Computed values

DFT-HSE06 predicts that MgCdTe₂ (10-1) [Pm, No. 6] (top layer a half layer of Cd, then Te, from the bulk band edges) has an E_vac − E_VBM of 5.43 eV.
DFT-HSE06 gives Hf₂Ru₃Sb₂ (01-12) [R3m, No. 160] (top layer a half layer of Ru, then 2 Hf, from the bulk band edges) an E_vac − E_VBM of 3.58 eV.